{"compound": "In-Ga-Zn oxide (amorphous, 2:2:1 metal atomic ratio)", "system": "28 In atoms, quenched structure 3, no defects", "method": "r²SCAN", "remark": "not checked against measurements; a learned potential made the glass", "width (standard deviation) of the distribution of initial-state 1s shifts over indium atoms [eV]": 0.28, "minimum initial-state ΔBE(In 1s) referenced to the average BE [eV]": -0.56, "max. initial-state In 1s BE shift (vs. the mean of these In atoms) [eV]": 0.54}
{"compound": "low-density amorphous InGaZnO4 (5.24 g/cm³)", "system": "24 In atoms, quenched structure 7, no defects", "method": "r²SCAN", "remark": "not checked against measurements; a learned potential made the glass", "width (standard deviation) of the distribution of initial-state 1s shifts over indium atoms [eV]": 0.27, "minimum initial-state ΔBE(In 1s) referenced to the average BE [eV]": -0.60, "max. initial-state In 1s BE shift (vs. the mean of these In atoms) [eV]": 0.47}